amorphous InGaZnO$_4$ (a-InGaZnO$_4$), O atom (of a hydroxyl; neighbours Zn at 2.02 Å (which has 5 O), Zn at 2.08 Å (4 O), In at 2.39 Å (6 O); H at 0.979 Å; 0.98 Å from the defect) at interstitial H (charge +1; as a hydroxyl; nearest metals Zn at 2.4 Å, Zn at 2.5 Å, Zn at 2.5 Å, In at 2.7 Å and Ga at 2.9 Å), convolved with a 1 eV broadening function, energies calibrated on the observed peak of ZnO by LAK with a full core hole on r2SCAN geometries (remark: such values missed their lab check; a learned potential made the glass) -> onset of the O K-edge absorption (where the cross-section reaches 0.25 Mb) 533.52 eV, centroid of the O K-edge absorption (over 528 to 548 eV) 539.26 eV, peak energy of the O K-edge absorption (1st of 2 peaks) 535.4 eV, peak energy of the O K-edge absorption (2nd of 2 peaks) 537.4 eV